| compound | system | functional | remark | result |
|---|---|---|---|---|
| F-terminated Ge(100)-(2×1) (one F per dimer atom) | etch step (*Ge)2(*GeF)GeF + MeOH(g) → (*Ge)2(*GeF)Ge(OCH3) + HF(g) (MeOH replacing F), in-plane cell area of 1.28 nm² | transition-state theory on r2SCAN+rVV10 | this method missed its lab check on barriers; the products lie above the transition state | log10 of the reaction rate per free site in s⁻¹ from the gas phase at 1 Torr and 250 °C 4.5; log10 of the reaction rate per free site in s⁻¹ from the gas phase at 1 Torr and 600 °C 3.3; log10 of the rate constant in s⁻¹ for passage from the adsorbed state through the TS at 25 °C 5.5; log10 of the rate constant in s⁻¹ for passage from the adsorbed state through the TS at 250 °C 8.3; log10 of the rate constant in s⁻¹ for passage from the adsorbed state through the TS at 600 °C 9.8 |
| α-cristobalite SiO2(101) with 4.9 single silanols per nm² | reaction O-Mn(iPr-amd)* + N2H4 → O-Mn(NHNH2)* + HiPr-amd (co-reactant's ligand exchange; following O-H* + Mn(iPr-amd)2 → O-Mn(iPr-amd)* + HiPr-amd; the grafted Mn is bonded to one O and one OH of the surface; iPr-amd = N,N'-diisopropylacetamidinato), 1.63 nm² cell | transition-state theory on ωB97M-V//r2SCAN+rVV10 | r2SCAN+rVV10 missed its lab check on barriers; a barrierless path may exist; a lower path may exist; the products lie above the transition state | log10 of the reaction rate per free site in s⁻¹ from the gas at 1 Torr and 200 °C 3.6; log10 of the reaction rate per free site in s⁻¹ from the gas at 1 Torr and 300 °C 3.1; log10 of the reaction rate per free site in s⁻¹ from the gas at 1 Torr and 400 °C 2.8; common logarithm of the rate constant in s⁻¹ for the adsorbed reactant to cross the barrier at 100 °C 2.5; common logarithm of the rate constant in s⁻¹ for the adsorbed reactant to cross the barrier at 200 °C 4.7; common logarithm of the rate constant in s⁻¹ for the adsorbed reactant to cross the barrier at 300 °C 6.1 |